Simulation summary

formula	space group	theory	upper limit of the Fermi level under n-type doping, measured down from the CBM [eV]	p-type pinning energy relative to the VBM [eV]
AgAlP$_2$Se$_6$	#5	the study of doping limits (r2SCAN+rVV10, against HSE06's band edges)	1.02	-0.26